Calculations on pyridine adsorbed on amorphous WO3 surface bearing 4.1 OH groups per square nanometer, a model of the native oxide on W metal (1.46 nm² supercell) with r2SCAN+rVV10 (remark: one patch of a glass that a learned potential made) yield a shortest distance from the molecule's N to the surface's W of 2.36 Å and a net Bader charge of the adsorbed molecule of 0.14 e.